{"compound": "La3SbN2", "space_group": "Pmmn", "system": "(001) surface", "method": "r²SCAN", "E_vac − EF [eV]": 2.36}
{"compound": "Mg3Pd7As4", "space_group": "C2/m", "system": "(010) face", "method": "r²SCAN", "E_vac − EF [eV]": 4.37}
{"compound": "Hf4NiGe4", "space_group": "Pnma", "system": "(021) face, without spin polarization", "method": "PBEsol", "E_vac − EF [eV]": 4.01}
{"compound": "TiAlGe", "space_group": "Cmcm", "system": "(151) face", "method": "r²SCAN", "E_vac − EF [eV]": 3.99}
{"compound": "In2Zr3Te6", "space_group": "C2/m", "system": "(131) face", "method": "r2SCAN+rVV10", "E_vac − EF [eV]": 4.08}
{"compound": "W11Al4", "space_group": "P-1", "system": "(-111) surface", "method": "r²SCAN", "E_vac − EF [eV]": 4.51}
{"compound": "ZrTi2", "space_group": "P6/mmm", "system": "(11-21) face", "method": "LDA", "E_vac − EF [eV]": 3.73}
{"compound": "WNi", "space_group": "P2_1/m", "system": "(101) face, without spin polarization", "method": "r²SCAN", "E_vac − EF [eV]": 4.91}